First-principles data

## NbMo3S8 in Pmm2, neutral Nb-on-Mo antisite (site 3 of 3), 24-atom cell
LDA results
remark: doubtful
DOS within ~0.4 eV of E$_{F}$: 0.364 states/eV per atom